MgO (space group Fm-3m), Li on Mg's site next to a vacancy of Mg
functional: r2SCAN
remark: the host may rearrange around Li_Mg–v_Mg(+1)
(+/0) CTL above the VBM: -0.09 eV

YP₅(100) surface (space group P2₁/m), terminated by half a plane of Y over 3 P, from the bulk band edges
functional: r2SCAN
valence band maximum below the vacuum level: 4.6 eV

m-ZrO₂, N(O)–Y(Zr) pair
functional: r2SCAN
remark: N_O–Y_Zr(+6) has rearranged away from the named sites; the host may rearrange around N_O–Y_Zr(+6); N_O–Y_Zr(+6) may not be converged
(6+/4+) CTL above the VBM: -0.47 eV

HfO₂ (space group Pca2₁), Mg(Hf)–V(O) pair
functional: HSE06
metastable (+/0) CTL above the VBM: 0.72 eV
metastable (+/0) CTL below the CBM: 5.37 eV
metastable (2−/3−) CTL above the VBM: 5.93 eV
metastable (2−/3−) CTL below the CBM: 0.15 eV
metastable (3−/4−) CTL above the VBM: 5.44 eV
metastable (3−/4−) CTL below the CBM: 0.64 eV

cubic Sc₂O₃ (space group Ia-3), F(O)
functional: HSE06
(+/0) CTL above the VBM: 5.38 eV
(+/0) CTL below the CBM: 0.34 eV
(0/−) CTL above the VBM: 5.58 eV
(0/−) CTL below the CBM: 0.14 eV

Cd₃Te₂Se (space group Cc), Li(Cd), at (0, 0.08, 0), Wyckoff 4a
functional: DD-RSH-CAM
(0/−) CTL above the VBM: 0.05 eV
(0/−) CTL below the CBM: 1.82 eV

rutile GeO₂ (space group P4₂/mnm), Ga(Ge)
functional: HSE06
remark: shallow levels aren't counted
maximum stable defect charge q: 0 e
most negative stable charge state: -1 e

K4Nb8SiO18(PO4)4 (space group P-4m2), interstitial Nb
functional: r2SCAN with HSE06 band edges
remark: By its imaginary polar vibration the perfect crystal would distort at 0 K, and these numbers are for the undistorted form
number of unpaired spins in charge state +5: 0.00
number of unpaired spins in charge state +4: 1
number of unpaired spins in charge state +3: 0.00
number of unpaired spins in charge state +1: 0.00

CrCs₂O₄(001) surface (space group Pnma), terminated by Cs over 2 O
functional: r2SCAN
E_SS − E_V (filled surface states): 0.11 eV
average surface stress (f_xx + f_yy)/2 (positive in tension): 0.1 N/m

NdP₅(010) surface (space group P2₁/m), terminated by half a plane of NdP over P
functional: r2SCAN
remark: 4f levels left out
average surface stress (f_xx + f_yy)/2 (positive in tension): 0.9 N/m

Sn₃Sr (space group R-3m), isolated Co impurity
functional: r2SCAN
remark: it replaces Sn
dissolution energy at saturation: 1.34 eV
ΔV: -2.9 Å³ per solute atom
impurity magnetic moment: 1.9 μB

Pd₄B(110) surface (space group C2/c), terminated by Pd over Pd, Pd and B
functional: r2SCAN
out-of-plane displacement of outer palladium atoms (positive away from the slab centre): -0.14 angstrom

ordered K₁.₅Na₀.₅SO₄(10-10) surface (space group P-3m1), terminated by half a plane of KNa over 2 O
functional: r2SCAN
E_SS − E_V (filled surface states): 0.12 eV
average surface stress (f_xx + f_yy)/2 (positive in tension): -0.2 N/m

Bi₂BaO₅(021) surface (space group Cmcm), terminated by O over O and Bi
functional: r2SCAN
average surface stress (f_xx + f_yy)/2 (positive in tension): 0.1 N/m

Cu₂SrO₄(101) surface (space group I4₁/a), terminated by half a plane of Cu over Sr, from the bulk band edges
functional: r2SCAN
valence band maximum below the vacuum level: 4.4 eV

ZrSc₃N₄(201) surface (space group Cmmm), terminated by ZrSc3N4 over ZrSc3N4
functional: r2SCAN
surface energy: 1.4 J/m2